Calculated properties

Within DFT (r2SCAN), CaY2Au2 [P4/mbm, #127] is found to have an interband ε2 (0.5 eV) of 79, an interband ε2 (0.75 eV) of 44, an interband ε2 (1 eV) of 30, an interband ε2 (1.25 eV) of 30, an interband ε2 (1.5 eV) of 21 and an interband ε2 (2 eV) of 11.
LaYRu2Ga2 [P-3m1, #164] was studied in DFT (r2SCAN), where its interband ε2 (0.5 eV) equals 47, its interband ε2 (0.75 eV) equals 39, its interband ε2 (1 eV) equals 33, its interband ε2 (1.25 eV) equals 37, its interband ε2 (1.5 eV) equals 35 and its interband ε2 (2 eV) equals 24.
Y3Bi2Sb [P-3m1, #164] was studied in r2SCAN+rVV10, where its interband ε2 (3 eV) equals 12 and its interband ε2 (5 eV) equals 8.5.
ZrNi4B4 [P4_2/nmc, #137] was studied in DFT (r2SCAN), where its interband ε2 (0.5 eV) equals 44, its interband ε2 (0.75 eV) equals 35, its interband ε2 (1 eV) equals 42, its interband ε2 (1.25 eV) equals 26, its interband ε2 (1.5 eV) equals 19 and its interband ε2 (2 eV) equals 23.
CaRh2SiP [I4mm, #107] was studied in DFT (r2SCAN), where its interband ε2 (0.5 eV) equals 43, its interband ε2 (0.75 eV) equals 39, its interband ε2 (1 eV) equals 28, its interband ε2 (1.25 eV) equals 16, its interband ε2 (1.5 eV) equals 17 and its interband ε2 (2 eV) equals 17.
Within DFT (r2SCAN), Li3TbBi2 [P-3m1, #164] is found to have an interband ε2 (3 eV) of 14 and an interband ε2 (5 eV) of 11.
Within DFT (r2SCAN), Zr3Pd2PtZn3 [P-62m] is found to have an interband ε2 (0.5 eV) of 118, an interband ε2 (0.75 eV) of 45, an interband ε2 (1 eV) of 30, an interband ε2 (1.25 eV) of 17, an interband ε2 (1.5 eV) of 16 and an interband ε2 (2 eV) of 25.
Within DFT (r2SCAN), La3Mg3Ir2Pd [P-62m] is found to have an interband ε2 (0.5 eV) of 99, an interband ε2 (0.75 eV) of 59, an interband ε2 (1 eV) of 41, an interband ε2 (1.25 eV) of 31, an interband ε2 (1.5 eV) of 22 and an interband ε2 (2 eV) of 17.